DFT results

According to MACE-MPA-0 (machine-learned potential), Cu3Au-type PtNi<sub>3</sub> has an enthalpy of formation of -0.06 eV atom⁻¹.
At the LDA level, Hf3ZrN2 (space group Amm2) (remark: doubtful: it includes the strain energy of another functional's geometry) shows an enthalpy of formation of -1.68 eV atom⁻¹.
According to MACE-MPA-0 (machine-learned potential), ZrOS (space group #119) has an enthalpy of formation of -2.03 eV atom⁻¹.
At the RPBE level, HfBaS<sub>3</sub> (space group #99) (remark: doubtful: it includes the strain energy of another functional's geometry) shows an enthalpy of formation of -1.87 eV atom⁻¹.
According to LDA, TaTe<sub>2</sub> (space group #205) (remark: doubtful: it includes the strain energy of another functional's geometry) has an enthalpy of formation of 0.05 eV atom⁻¹.
According to SevenNet-0 (machine-learned potential), CsLiSO (space group P3m1) has an enthalpy of formation of -0.91 eV atom⁻¹.
According to PBE, CaIn2 (space group P63/mmc) has an enthalpy of formation of -0.44 eV atom⁻¹.
According to MACE-MPA-0 (machine-learned potential), In<sub>3</sub>ScO<sub>6</sub> (space group #8) has an enthalpy of formation of -2.15 eV atom⁻¹.
According to PBE+D4, GaInNSb (space group #156) has an enthalpy of formation of 0.10 eV atom⁻¹.
According to LDA, PtSn<sub>2</sub>S<sub>5</sub>Se (space group #156) (remark: doubtful: it includes the strain energy of another functional's geometry) has an enthalpy of formation of -0.49 eV atom⁻¹.
At the LDA level, CuCl<sub>2</sub> (space group #164) shows an enthalpy of formation of -0.71 eV atom⁻¹. Measurements on CuCl2 (C2/m) find a formation enthalpy of -0.7604 eV/atom (298 K).
According to r²SCAN, ordered Cd<sub>0.75</sub>Zn<sub>0.25</sub>Se (space group #4) has an enthalpy of formation of -0.77 eV atom⁻¹.